hybrid DFT (HSE06) run on NbSe4Tl3 (I-43m, No. 217) finished: calculated direct band gap = 2.61 eV, calculated electronic band gap Eg with SOC included = 2.25 eV
DFT (r2SCAN) run on ZnSbAs (R3m) finished: median-to-maximum ratio of the plasma frequencies along the three principal axes = 0.87, total solar absorptance of a smooth, flat surface = 26 %, visible light transmittance of a film 10 nm thick = 14 %, localized surface plasmon resonance quality factor −ε1/ε2 at 633 nm = 0.55, R(633 nm) = 70 %, reflectivity difference ΔR between polarisations at λ = 633 nm = 12 points
a calculation of effective masses (r2SCAN on HSE06's structure, without spin-orbit coupling) run on alpha-tristrontium phosphate (R-3m, No. 166) finished: DOS effective mass of electrons mde = 0.47 m0, hole DOS mass = 5.51 m0, direction-averaged hole mass = 3.04 m0, minimum CB to CB+1 separation ΔE_min around the CBM = 0.42 eV, electron effective mass in the lightest direction = 0.45 m0, m*e along the heaviest axis = 0.54 m0
r2SCAN+rVV10 run on ordered Hf0.75Ti0.25O2 (I-42m, No. 121) finished: mass density = 9.11 g/cm3, E_compound − E_competing phases = 29 meV atom⁻¹, cohesion energy = 7.69 eV/atom
r2SCAN+U run on O3TiV (R3c, No. 161) finished: calculated direct band gap = 1.11 eV
DFT (r2SCAN) run on CN4Sc5 (I4/m, No. 87) finished: charge-current spin polarization Pj (majority spin positive) = 0.00 %, minimum plasma frequency over all directions = 2.71 eV, maximum directional plasma frequency ωp,max = 4.32 eV, ρλ product = 20.1 10⁻¹⁶ Ω m², ρλ along the best axis = 11.6 10⁻¹⁶ Ω m², resistivity scaling figure of merit ρ0 × λ (worst axis) = 31.9 10⁻¹⁶ Ω m²
Boltzmann equation in r2SCAN run on SrCrO4 (P21/c) finished: r2SCAN BTE mode-averaged phonon linewidth normalized by frequency at 600 K = 9.63 %
r2SCANh run on MoO6Sc2 (P321, No. 150) finished: average volume per atom = 11.5 Å3/atom
the Bethe-Salpeter equation for an X-ray absorption spectrum (on r2SCAN's bands) run on BeS4Zn3 (R3m, No. 160) finished: BSE-calculated cross-section σ at the first peak of the beryllium K-edge NEXAFS spectrum = 14.3 Mb
r2SCAN+rVV10 run on GeLa4Te3 (Cmmm, No. 65) finished: reflectivity difference ΔR between polarisations at λ = 555 nm = 3 points
DFT (r2SCAN) run on RuAl3 (P42/mnm), (112) surface finished: surface energy σ = 1.83 J/m^2
DFT (r2SCAN) run on Rb2S (Pnma) finished: compression modulus = 17 GPa
DFT (r2SCAN) run on barium ferrate(VI) (I41/a, No. 88) finished: net magnetic moment μ = 0.00 μB/atom
r2SCAN+rVV10 run on ordered CdTe0.5S0.5 (P3m1, No. 156) finished: compression modulus = 50 GPa
DFT (r2SCAN) run on Ag5Au5Zn2 (C2/m, No. 12), (010) facet finished: work function = 4.52 eV
DFT (r2SCAN) run on Ge2LaNi3 (P63/mmc, No. 194), (0001) facet, nonmagnetic calculation finished: surface energy σ = 1.52 J/m^2
DFT (r2SCAN) run on BiNi6Sc12 (R-3, No. 148) finished: mass density = 4.92 g/cm3, E_compound − E_competing phases = 7 meV atom⁻¹, cohesion energy = 4.55 eV/atom, Fermi-level density of states = 0.81 per eV per atom
hybrid DFT (HSE06) run on NiP2Rb2 (Cmcm, No. 63) finished: calculated direct band gap = 2.00 eV, calculated electronic band gap Eg with SOC included = 1.87 eV
r2SCAN+rVV10 run on AgPPtS2 (P21/c, No. 14), (100) facet finished: E_vac − E_VBM = 5.66 eV
r2SCAN+U run on Mn4OF6 (P42/nmc) finished: rigidity modulus = 40 GPa, Young's modulus = 108 GPa
optB86b-vdW run on Se4SnZr (Imm2, No. 44) finished: mass density = 5.58 g/cm3, E_compound − E_competing phases = 38 meV atom⁻¹
hybrid DFT (HSE06) run on AgIn2SbTe2 (I-4m2, No. 119), temperature: 100 finished: HSE06 BTE lattice thermal conductivity κL in the best-conducting direction at 100 K = 14.03 W/mK, isotopically pure mean κL at 100 K (HSE06, BTE) = 12.29 W/mK, proportion of heat-carrying phonon scattering due to 4-phonon interactions at 100 K (Peierls-Boltzmann equation, HSE06 hybrid functional) = 9.9 %, phonon mean-free-path at a normalised accumulated thermal conductivity of 0.5 at 100 K (Peierls–Boltzmann equation, HSE06) = 377.9 nm, lattice thermal conductivity along the a axis at 100 K from the Boltzmann transport equation with HSE06 = 14.03 W/mK, κph,b (100 K, HSE06 BTE) = 14.03 W/mK
hybrid DFT (HSE06) run on CdMg2Te3 (Cc, No. 9) finished: calculated bandgap energy = 2.70 eV
DFT (r2SCAN) run on GeO5SnSr (C2/c, No. 15) finished: mass density = 5.50 g/cm3, cohesion energy = 5.19 eV/atom